r2SCAN ΔSCF on r2SCAN+rVV10 geometries predicts that a Hf atom (in C4H13HfN2O; bonded to 2 N and O, and to 2 O of the surface) of the adsorbed product of the step O-Hf(NMe2)3* + H2O → O-Hf(NMe2)2(OH)* + HNMe2 (earlier: Hf(NMe2)4 binds at O-H and loses NMe2 as HNMe2) on amorphous HfO2 with 6.7 OH per nm² (coverage 0.84 per nm²) (remark: its lab check passed, but had no case like this; one small patch, and a learned potential made the glass; its calibration, in a metal, may not carry over; the product may have lower forms; less sure for a transition metal in a compound) has a Hf 4f7/2 binding energy (referenced to the vacuum level of the adsorbate-free surface, calibrated to one measured line) of 20.30 eV.

rev-vdW-DF2 predicts that the band of the symmetric Ga-C stretch of CH3 bonded to Ga (one mode per cell) at the reacting site after the step Hf-O-H* + GaMe3 → Hf-O-GaMe2* + CH4 (earlier: HfCl4 binds at O-H and loses Cl as HCl, then H2O replaces the grafted group's Cl with OH, releasing HCl (three times)) on SiO₂(101) (α-cristobalite, 4.9 single silanols/nm²) (cell covering 1.6 square nanometres) (remark: such values missed their lab check in r2SCAN+rVV10; the product may have lower forms) has a harmonic frequency of 521 cm^-1.

DD-PBE0 on HSE06 geometries gives the yttrium-aluminum pair (Y_Zr–Al_Zr) in monoclinic ZrO₂ (P2₁/c) (charge -1, spin 1/2, about C1 symmetry, nucleus: Al with 6 O at 1.86 to 2.12 Å, part of the defect, 1.89 Å from the atom with the most spin) (remark: this charge is never the stable one) a quadrupole coupling constant CQ(²⁷Al) of -3.03 MHz and an atomic spin population (Voronoi partitioning) of -0.005 electrons.

r2SCAN ΔSCF gives the oxygen-silicon pair (Oᵢ–Si_C) in 4H-SiC (4H polytype, charge 0, on the C site with 4 Si at 1.89 Å, atom: O with 2 Si at 1.59 to 1.61 Å, part of the defect) (remark: such values missed their lab check) an O 1s core-level binding energy shift relative to substitutional O on the C site in charge state +2 of -3.26 eV, an O 1s BE shift due to initial-state effects, relative to the O-on-C defect at q = +2 of -4.06 eV and an O 1s XPS shift due to final-state effects (referenced to oxygen substituting for carbon in the +2 charge state) of 0.80 eV.

PBE0-D3(BJ) on r2SCAN+rVV10 geometries gives the reaction Zn-O + H2S → Zn-SH + H-O of one molecule with one Zn-O bond in amorphous InGaZnO4 (lowest found in a search over such bonds) (remark: the same calculation in r2SCAN+rVV10 missed its lab check on reaction energies; a learned potential made the glass; the search is unsure in glasses with a metal; the attacked bond doesn't fully break) a reaction energy ΔE referenced to the isolated molecule and the bare glass, negative if favorable of -0.42 eV.

r2SCAN-D4//ωB97X-D3(BJ) predicts that dissociative electron attachment to Pd(NH₂)(hexafluoroacetylacetonate) in the gas phase, giving Pd(NH₂) + the hexafluoroacetylacetonate anion (hfac: hexafluoroacetylacetonato) (remark: not checked against measurements) has a 0 K thermochemical threshold energy of -0.54 eV.

r2SCAN+rVV10 on rescaled rev-vdW-DF2 geometries predicts that a single Nb-for-Ni substitution 1.6 Å under the mixed Ni–Si termination of NiSi(010) (axis convention b < a < c) (remark: the same calculation in rev-vdW-DF2 missed its lab check on pure metals; metastable, as a structure with a displaced host atom lies lower) has a Nb_Ni defect formation energy (μ_Nb from solid Nb, μ_Ni from ferromagnetic bulk Ni) of 0.85 eV and an energy change on moving the impurity to this site from an equivalent site 5.0 Å below the surface of -1.28 eV.

r2SCAN+rVV10 gives a free-standing (100) film of 3 cation layers cut from tetragonal (P42/nmc) Hf0.5Zr0.5O2 (indexed on a 3.6 × 3.6 × 5.2 Å cell, Hf and Zr in alternate planes, bare) (remark: not checked against measurements; the film left that phase as it relaxed, and what it became depends on the search) a cation layer 2 effective coordination number (layers numbered from the higher-vacuum-level side) of 5.0 and a cation layer 3 effective coordination number (layers numbered from the higher-vacuum-level side) of 4.4.

transition-state theory with Eckart tunneling on ωB97M-V//ωB97X-D3(BJ) gives the gas-phase protolysis Pt(CH3)(NH2)2Cp + NH3 → Pt(NH2)3Cp + CH4 (remark: this method missed its lab check on rates) a common logarithm of the high-pressure limiting rate coefficient in cm³ molecule⁻¹ s⁻¹ at 100 °C of -37.7, a common logarithm of the high-pressure limiting rate coefficient in cm³ molecule⁻¹ s⁻¹ at 200 °C of -32.7, a common logarithm of the high-pressure limiting rate coefficient in cm³ molecule⁻¹ s⁻¹ at 300 °C of -29.4 and a common logarithm of the high-pressure limiting rate coefficient in cm³ molecule⁻¹ s⁻¹ at 400 °C of -27.0.

HSE06 at r2SCAN's lattice gives C on Al's site next to C on Al's site in alpha-Al2O3 (R-3c) (charge -2, Ci symmetry, local vibrational mode: the highest of 5, shared by the defect's C and C) (remark: its lab check passed, but had no case like this) a harmonic vibrational frequency of 1963 cm^-1.

r2SCAN ΔSCF on HSE06 geometries predicts that an O atom (bonded to 1 Si at 1.60 Å and 1 Hf at 2.06 Å with an angle of 103°; 2.6 Å from the defect's centre; 0.9 Å into the amorphous SiO2 from the interface) at interstitial H (charge -1; 1.1 Å into the orthorhombic HfO2 from the interface) in a stack of layer of (100)-oriented o-HfO₂ with an amorphous SiO₂ underlayer (remark: atoms' shifts narrowly missed their lab check; one small model of the interface) has a XPS binding-energy shift of O 1s from the same atom's defect-free value of -0.25 eV.

DFT-HSE06 predicts that Hf on Si's site next to Hf on Si's site in β-Si3N4 (P63/m) (charge -1, spin 1/2, about C1 symmetry, nucleus: Si with 4 N at 1.68 to 1.74 Å, 3.24 Å from the atom with the most spin) (remark: the isotropic part lacks core polarization) has a Si-29 contact hyperfine constant of -6.39 MHz and a ²⁹Si anisotropic HFCC A_aniso (A∥ = A_iso + 2A_aniso) of -0.55 MHz.